Computed values

We ran rVV10 on Ga2Br4ICl in Cm and found that its conduction-band effective mass is 0.89 m_0.
When ordered ZnS0.2Te0.8 in R3m is calculated with DFT-r2SCAN, the conduction-band effective mass is 0.17 m_0.
We ran DFT (LDA) on CdHfN2 in P3m1 and found that its conduction-band effective mass is 0.24 m_0.
When AgZnInSeS2 in P1 is calculated with DFT-PBEsol (remark: doubtful: the gap is so narrow that the bands may be inverted), the conduction-band effective mass is 0.09 m_0.